Computed values

Q: What does r²SCAN give for an In atom (bonded to 5 O; 3.99 Å from the defect) at an O vacancy (charge +2; the missing O was bonded to 2 In, 1 Ga and 1 Zn; nearest metals In at 2.0 Å, Zn at 2.3 Å, Ga at 2.3 Å, In at 2.7 Å and In at 3.4 Å) in a-In–Ga–Zn–O with cation ratio In:Ga:Zn = 4:2:3 (remark: such values missed their lab check, which had only other elements; a learned potential made the glass; the structure isn't a minimum in HSE06)?
A: The C_Q(¹¹⁵In) is 200 MHz and the electric field gradient asymmetry parameter is 0.44.

Task: estimate the HSE06 on r²SCAN geometries result for an In atom (bonded to 6 O; 3.17 Å from the defect) at interstitial H (charge -1; as H on metal; nearest metals Zn at 1.8 Å, In at 2.0 Å, Ga at 2.8 Å, Ga at 3.1 Å and In at 3.2 Å) in non-crystalline InGaZnO4 (remark: such values missed their lab check, which had only other elements; a learned potential made the glass; usually not the lowest form at this charge).
Answer: C_Q(¹¹⁵In) -275 MHz

Task: estimate the LAK on r²SCAN geometries result for an In atom (bonded to 6 O; 3.86 Å from the defect) at an O vacancy holding one H (charge +1; as H on metal; the missing O was bonded to 3 In; nearest metals In at 2.0 Å, In at 2.0 Å, In at 2.2 Å, Ga at 3.5 Å and Zn at 3.7 Å) in a-In–Ga–Zn–O with cation ratio In:Ga:Zn = 3:1:2 (remark: such values missed their lab check, which had only other elements; a learned potential made the glass; the sign means little, as η is near 1).
Answer: C_Q(¹¹⁵In) -167 MHz

Task: estimate the r²SCAN result for an In atom (bonded to 5 O; 3.61 Å from the defect) at an O vacancy (charge 0; the missing O was bonded to 2 In and 1 Ga; nearest metals In at 1.7 Å, In at 1.8 Å, Ga at 2.2 Å, In at 3.6 Å and Zn at 3.8 Å) in a-In–Ga–Zn–O with cation ratio In:Ga:Zn = 10:1:1 (remark: such values missed their lab check, which had only other elements; a learned potential made the glass; it may ionize in a larger cell).
Answer: C_Q(¹¹⁵In) -129 MHz and electric field gradient asymmetry parameter 0.50

Q: What does HSE06 on r²SCAN geometries give for an In atom (bonded to 6 O; 3.70 Å from the defect) at an O vacancy (charge 0; the missing O was bonded to 3 In and 1 Ga; nearest metals Ga at 1.6 Å, In at 1.9 Å, In at 2.4 Å, In at 2.5 Å and In at 3.7 Å) in a-InGaO (In:Ga = 3:1) (remark: such values missed their lab check, which had only other elements; a learned potential made the glass)?
A: The C_Q(¹¹⁵In) is 116 MHz.

Task: estimate the HSE06 on r²SCAN geometries result for an In atom (bonded to 5 O at 2.08 to 2.19 Å) in a-In–Ga–Zn–O with cation ratio In:Ga:Zn = 4:1:1 (defect-free, melt-quenched sample 4) (remark: such values missed their lab check, which had only other elements; a learned potential made the glass).
Answer: C_Q(¹¹⁵In) 122 MHz

Task: estimate the LAK on r²SCAN geometries result for an In atom (bonded to 5 O; 3.60 Å from the defect) at an O vacancy (charge 0; the missing O was bonded to 1 In, 1 Ga and 1 Zn; nearest metals Ga at 1.4 Å, In at 1.8 Å, Zn at 2.0 Å, In at 3.6 Å and In at 3.8 Å) in a-In–Ga–Zn–O with cation ratio In:Ga:Zn = 2:1:1 (remark: such values missed their lab check, which had only other elements; a learned potential made the glass).
Answer: C_Q(¹¹⁵In) 282 MHz

Q: What does LAK on r²SCAN geometries give for an In atom (neighbours O at 2.04, 2.07, 2.11, 2.17 and 2.56 Å; nearest metal Ga at 3.22 Å; 2.47 Å from the defect) at an O vacancy (charge +2; the missing O was bonded to 3 In; nearest metals In at 2.1 Å, In at 2.4 Å, In at 2.5 Å, Ga at 3.1 Å and Zn at 3.5 Å) in a-In–Ga–Zn–O with cation ratio In:Ga:Zn = 5:1:3 (remark: such values missed their lab check, which had only other elements; a learned potential made the glass)?
A: The C_Q(¹¹⁵In) is 297 MHz and the electric field gradient asymmetry parameter is 0.30.

Q: What does r²SCAN with semicore states give for an In atom (bonded to 6 O at 2.10 to 2.35 Å) in non-crystalline In2O3 (defect-free, melt-quenched sample 2) (remark: such values missed their lab check, which had only other elements; a learned potential made the glass)?
A: The C_Q(¹¹⁵In) is -259 MHz.

Task: estimate the r²SCAN with semicore states result for an In atom (bonded to 7 O at 2.12 to 2.40 Å) in a-InGaO (In:Ga = 1:1) (defect-free, melt-quenched sample 4) (remark: such values missed their lab check, which had only other elements; a learned potential made the glass).
Answer: C_Q(¹¹⁵In) -194 MHz